Compound; Space group; Method; Reflectance contrast between polarisations at 800 nm [points]
cubic NaB6; #221; DFT-r2SCAN; 0